Mg$_2$ZnBi$_2$ in #72 by HSE06 -> calculated band gap including spin-orbit coupling 0.00 eV
HfGaGe in #63 by r²SCAN -> calculated band gap including spin-orbit coupling 0.00 eV